DFT results

| formula | symmetry | system | method | remark | ρ0↑ (↑ = spin parallel to the starting moments) [micro-ohm cm] | residual electrical resistivity of the down-spin subband alone (initial moments taken as spin up) [micro-ohm cm] |
|---|---|---|---|---|---|---|
| vanadium disilicide (VSi2) | P6222 | vacancies created by randomly removing Si atoms, 3.2 per 100 lattice sites, or 5% of the Si sites, begun with parallel moments, atoms at rest, averaged over directions | PBEsol + Kubo-Greenwood | the host has few or slow carriers, so it may be off severalfold | 250 | 250 |
| copper (Cu) | Fm-3m | randomly distributed Mo_Cu substitutional defects, 12.0 per 100 lattice sites, begun with parallel moments, atoms at rest, averaged over directions | LDA + Kubo-Greenwood on PBEsol geometries | relaxed without spin | 270 | 270 |